Simulation summary

Task: estimate the LAK on r2SCAN geometries result for an O atom (bonded to 1 In and 2 Ga; 3.06 Å from the defect) at an O vacancy (charge +2; the missing O was bonded to 1 Ga and 2 Zn; nearest metals Zn at 2.3 Å, Ga at 2.3 Å, Ga at 3.0 Å, Zn at 3.2 Å and Ga at 3.8 Å) in a-InGaZnO4 at a low density of 5.53 g/cm³ (remark: such values missed their lab check; a learned potential made the glass; includes a lasting rearrangement of the glass).
Answer: ¹⁷O quadrupolar coupling constant C_Q 4.93 MHz